DFT results

| Formula | Space group | System | Method | Remark | Result |
|---|---|---|---|---|---|
| GeC | R$\bar{3}$m | +3% equibiaxial strain in (10$\bar{1}$0), other strain components zero | OFR2 | - | strain energy per atom 25.75 meV/atom; mean in-plane stress σ$_{∥}$ (positive = tensile) 11.00 GPa |
| Sr$_{2}$Au | P$\bar{3}$m1 | - | DFT-r2SCAN | - | density of states within about 0.4 eV of the Fermi energy 0.717 states/eV per atom; max. Γ phonon freq. (computed cell) 112.4 cm^-1 |
| Cu$_{2}$CdSnSSe$_{3}$ | Cm | under uniaxial strain of +1% in the [010] direction | MACE-MPA-0 (machine-learned potential) | without LO-TO splitting | highest-frequency Γ mode without LO–TO splitting 283 cm^-1 |
| ScTaO4 | I41/amd | - | PET-OMAD-S (machine-learned potential) | without LO-TO splitting | highest-frequency Γ mode without LO–TO splitting 935 cm^-1 |
| ZrV$_{4}$W | F$\bar{4}$3m | at p = 3 GPa | DFT-r2SCAN | - | volume 15 Å³/atom |
| Bi$_{2}$OSe$_{2}$ | Cmc2$_{1}$ | - | r2SCAN0+SOC | - | computed bandgap energy 1.6 eV |
| PtCu2Al | Pmm2 | - | DFT-r2SCAN | - | density of states within about 0.2 eV of the Fermi energy 0.318 states/eV per atom; avg. Fermi velocity v$_{F}$ 7.558 10⁵ m/s; free-carrier plasma energy averaged over all directions 6.636 eV; product of resistivity and electron mean free path, averaged over directions 9.749 10⁻¹⁶ Ω m² |
| YFe$_{2}$Zn | R3m | - | DFT-PBEsol | - | net magnetic moment μ 0.6 μB/atom |
| ScLa2Y | P4/mmm | - | OFR2 | - | ΔE$_{f}$ 0.1 eV atom⁻¹ |
| LiTiIrSn | F$\bar{4}$3m | in the LiHfIrSn lattice | AM05 | - | frequency of the lowest Γ-point optical mode (negative values denote imaginary frequencies) 145.2 cm^-1; mean electronic dielectric constant ε$_{∞}$ 20.55; directionally averaged long-wavelength refractive index 4.533; optical anisotropy Δn (n$_{e}$ − n$_{o}$) 0.000 |
| Mg$_{3}$Zr | P$\bar{6}$m2 | - | DFT-r2SCAN | - | density of states within about 0.2 eV of the Fermi energy 0.586 states/eV per atom; avg. Fermi velocity v$_{F}$ 4.434 10⁵ m/s; free-carrier plasma energy averaged over all directions 4.746 eV; intraband plasma frequency ω$_{p}$ (E ∥ ab) 5.117 eV; c-axis unscreened plasma energy 3.899 eV; product of resistivity and electron mean free path, averaged over directions 13.38 10⁻¹⁶ Ω m² |
| LaP2Ti | R-3m, No. 166 | - | DFT-r2SCAN | - | mass density 4.993 g/cc; mean nearest-neighbor separation 2.669 Å; lattice parameter a 3.855 Å; c-axis lattice parameter 19.28 Å; ⟨d⟩ from the Ti site to its 6 NNs 2.582 Å |